{"formula": "bare Cu(111) versus methylated amorphous SiO2 (a model of SiOCH), with 2.8 Si-CH3 and 1.4 OH per nm²", "case": "initial uptake of RuO4 after the inhibitor diethyl sulfide (100 Pa; a full layer wherever it stays), gas-phase precursor at a pressure of 10 Pa", "xc": "transition-state theory on r2SCAN+rVV10 (no better than guessing on published processes)", "remark": "this method missed its lab check on sticking probabilities; first steps on ideal surfaces, not a film's selectivity; one patch of a glass that a learned potential made; the slab may have a lower form; this approach missed its lab check on selectivity; uptake on Cu(111) is rough; uptake on SiOCH may be too low", "log10(R_Cu(111)/R_SiOCH) for uptake at 150 °C": 13.2, "log10(R_Cu(111)/R_SiOCH) for uptake at 250 °C": 11.5, "log10(R_Cu(111)/R_SiOCH) for uptake at 350 °C": 10.2}